Simulation summary

Crystal & Space group & System & Functional & Remark & Result \\
\hline
Cs₂TaCl₆ & No. 225 & (331) facet, terminated by 2 Cl, with CsCl beneath & r²SCAN+rVV10 & - & Ta magnetic moment (topmost sites, within atomic spheres) 0.53 μB \\
perovskite CaZrS₃ & - & calcium-site europium & r²SCAN with HSE06 band edges & Its formation energy is below zero at every Fermi level, so either the crystal takes up this defect in bulk, or a competing phase that would limit it isn't listed & number of unpaired spins in charge state +1 6; number of unpaired spins in charge state 0 7 \\
m-ZrO₂ & - & zirconium-site samarium & r²SCAN with HSE06 band edges & 4f levels left out & E(0/−) - E_VBM 0.76 eV; E_CBM - E(0/−) 4.45 eV \\
zinc-blende GaSb & F-43m & C on Sb's site & HSE06 & - & E(0/−) - E_VBM 0.02 eV; E_CBM - E(0/−) 0.86 eV \\
CePd2Ga2 & P4/nmm & (100) surface, ending in CePd2Ga2 over CePd2Ga2 & r2SCAN & - & surface energy σ 1.1 J m-2 \\
CdBeO₂ & No. 122 & (101) facet, terminated by a half layer of O, with Cd beneath & r2SCAN & - & E − E_VBM of occupied surface states 0.24 eV; direction-averaged surface stress (tensile positive) 0.8 N/m \\
BaIn2Se4 & Fddd & interstitial H, in the growth that favours it most & r²SCAN+rVV10 with HSE06 band edges & - & ΔHf (EF = E_VBM + Eg/2) 1.57 eV \\
kesterite Cu₂BeSnSe₄ & - & (110) facet, Se-terminated, with CuSn beneath, from the bulk band edges & r2SCAN & - & ionization potential (IP) 5.3 eV \\
LaF₃ & No. 185 & (101̄0) facet, F-terminated, with LaF, F and LaF₃ beneath & r2SCAN & - & calculated band gap at the surface 6.78 eV \\
ErMoB₄ & No. 55 & (100) facet, terminated by B (out of ErMoB), with B, ErMo (out of ErMoB) and B beneath & r2SCAN & 4f levels left out & direction-averaged surface stress (tensile positive) 0.9 N/m \\
ZrSe₃ & No. 11 & selenium vacancy hopping, path: the easiest & HSE06 on a learned potential's paths & - & migration barrier 1.78 eV \\
α-quartz SiO₂ & - & boron-tin pair (B_Si–Sn_Si) & HSE06 & - & Eb for (B_Si–Sn_Si)⁰ formed from B_Si⁰ + Sn_Si⁰ (energy released on pairing) 0.37 eV \\
ZnWO4 & P2/c & interstitial Zn & r²SCAN with HSE06 band edges & further charges may be stable & E(2+/+) - E_VBM 3.57 eV; E_CBM - E(2+/+) 0.82 eV \\
Pd₂AuBi & No. 225 & (100) facet, terminated by a half layer of AuBi, with 2 Pd beneath & r2SCAN & - & direction-averaged surface stress (tensile positive) 0.5 N/m \\
FeTi₂(PO₄)₃ & No. 167 & - & r2SCAN & - & formation energy -2.6 eV per atom \\
C₇H₇MnN₇O & No. 9 & (010) facet, N-terminated, with H, N (out of CN), H (out of CH₂), HN (out of CHN), C (out of CHN), CH (out of CH₂), C (out of CN), 2 H, C and N beneath, from the bulk band edges & HSE06 & - & electron affinity χ 3.7 eV \\